We ran HSE06 on r²SCAN geometries on InAs (F-43m) (in uniaxial strain normal to (111), lateral lattice held) (remark: not checked against measurements) and found that its estimated ideal uniaxial strength with fixed lateral dimensions (stress at the r2SCAN peak strain) is 9.95 GPa.